Simulation summary

* hexagonal Mn2MoN [P-6m2]: DFT (PBEsol) net magnetic moment μ 0.12 μ_B/atom
* orthorhombic PtCo2PdNi4 [Pmmm], under uniaxial strain of +1% in the [100] direction, other dimensions fixed: DFT (PBEsol) net magnetic moment μ 0.89 μ_B/atom
* Ni5Si [Cmmm], +1.6% biaxial strain in the (001) plane, other dimensions held: r2SCAN meta-GGA net magnetic moment μ 0.31 μ_B/atom
* Y6IrO12 [R-3], +4.5% uniaxial strain along [0001], other dimensions held: r2SCAN meta-GGA net magnetic moment μ 0.16 μ_B/atom
* monoclinic Co2Pt [Cm]: BEEF-vdW net magnetic moment μ 1.31 μ_B/atom
* tetragonal FeNi9Zn2 [P4/mmm], 7.5 GPa: PBEsol+SOC net magnetic moment μ 0.51 μ_B/atom
* hexagonal Y6FeBi2 [P-62m]: optB86b-vdW+U+SOC net magnetic moment μ 0.05 μ_B/atom
* monoclinic K2PdCu2Cl8 [C2/m]: HSE06 hybrid DFT net magnetic moment μ 0.15 μ_B/atom
* orthorhombic LaFe2Si2N [Cmmm]: HSE06 hybrid DFT (remark: not the ground state) net magnetic moment μ 0.00 μ_B/atom
* tetragonal Cr3Al4 [I4/mmm]: r2SCAN meta-GGA net magnetic moment μ 0.29 μ_B/atom
* tetragonal Ti3Cu4 [I4/mmm], +1.2% (001) biaxial strain: OFR2 net magnetic moment μ 0.06 μ_B/atom
* FeIr3 [Pm-3m], +2.25% uniaxial strain along [110], other dimensions held: r2SCAN meta-GGA net magnetic moment μ 0.00 μ_B/atom